* amorphous SiOₓ with x = 1.75 (modelled as Si40O70), reaction Si-O + HBr → Si-Br + H-O of one molecule with one Si-O bond, at one 1.63 Å bond picked for a low transition state, with the attacked Si bonded to 3 O and 1 Si, and the leaving O to 2 Si at an angle of 129° to the bond: r2SCAN+rVV10 (remark: not checked against measurements; the glass is a bond-switching model) initial-state energy (molecule next to the bond) referenced to the free gas and the bare glass -0.43 eV
* baddeleyite (ZrO$_2$), Cl–vacancy complex (Cl$_{O}$–V$_{O}$), charge +2, spin 1/2, on the O site with 3 Zr at a mean 2.09 Å and the O site with 3 Zr at a mean 2.09 Å, about C1 symmetry, nucleus: Zr with 6 O at 2.05 to 2.27 Å, with the most spin: HSE (remark: hardly checked against measurements for such a metal; the orbital term is left out, and may be large; the isotropic part lacks core polarization) anisotropic component (A∥ − A$_{iso}$)/2 of the ⁹¹Zr hyperfine tensor -12.7 MHz
* hafnium zirconium oxide HfZrO$_4$ (space group P-1), K replacing Zr (K$_{Zr}$), ordered phase of the alloy: HSE shortest K–O separation, defect charge +1 2.30 Å, off-center distance of the K dopant, charge state +1 0.35 Å, shortest K–O separation, defect charge 0 2.30 Å, off-center distance of the K dopant, charge state 0 0.23 Å, shortest K–O separation, defect charge -1 2.33 Å, off-center distance of the K dopant, charge state -1 0.20 Å
* RuSi (space group Pm-3m), V migration by the vacancy mechanism, on Ru's site, paired with a vacancy of Ru: RPBE on r2SCAN geometries (remark: not checked against measurements; an upper bound; activation energies built on it missed their lab check) migration barrier in all three dimensions 3.00 eV, energy of the highest solute–vacancy exchange transition state above the lowest-energy solute–vacancy pair 2.27 eV